Simulation summary

r²SCAN + spin-orbit coupling gives ZrAs2 [#62] (remark: The undoped crystal's own electrons and holes change the coefficient by 10 μV/K or more up to 10²⁰ per cm³ at 300 K, up to 10²¹ at 600 K and up to 10²¹ at 900 K, and the second set's often at heavier doping and lower temperature too. Those values, of which some even have their sign reversed, hang on the overlap, and on giving electrons and holes the same relaxation time. r2SCAN can close a real gap. HSE06 gives these bands no gap) a undoped Seebeck coefficient (b, 300 K) of 11 μV/K.
HSE06 + spin-orbit coupling predicts that free holes in Al5C3N [#186] has a highest power factor over relaxation time (300 K) of 13 ×10¹⁰ W/(m K² s), a highest power factor over relaxation time (600 K) of 27 ×10¹⁰ W/(m K² s) and a highest power factor over relaxation time (900 K) of 40 ×10¹⁰ W/(m K² s).
r²SCAN gives YTiZn2 [#123] a Neel temperature of 107 K, a Curie Weiss temperature of -76 K and a slowest magnon speed of 36 km/s.
HSE gives a Ni-on-Sn substitution (Ni_Sn) in O0.6667Sn0.3333 glass (remark: this method missed its lab check; a learned potential made the glass; often inside a band) a standard deviation over sites of the vertical level above valence band (charge -1 to -2) of 0.39 eV.
r²SCAN + spin-orbit coupling predicts that Fe2NiSi [#139] has a magnetic anisotropy constant of 0.25 MJ/m³, a magnetic anisotropy energy of 0.035 meV per magnetic atom, a magnetic anisotropy field of 0.48 T, a magnetic hardness parameter of 0.42 and a bound on the energy product of 327 kJ/m³.
HSE06 + spin-orbit coupling predicts that free holes in BaSrOTe [#129] has a Seebeck coefficient at 600 K (doping 1e+18 per cm³) of 655 μV/K, a Seebeck coefficient at 600 K (doping 1e+19 per cm³) of 458 μV/K, a Seebeck coefficient at 600 K (doping 1e+20 per cm³) of 265 μV/K and a Seebeck coefficient at 600 K (doping 1e+21 per cm³) of 108 μV/K.
r²SCAN + spin-orbit coupling predicts that Ti5Co3 [P4/mmm] has a magnetic anisotropy constant of -0.099 MJ/m³ and a magnetic anisotropy energy of -0.023 meV per magnetic atom.
r²SCAN with HSE06 band edges gives interstitial Lu in Lu2Ti4O11 [C2/c] (in the growth that favours it most) (remark: further charges may be stable) a formation energy with Fermi level in mid gap of -1.60 eV.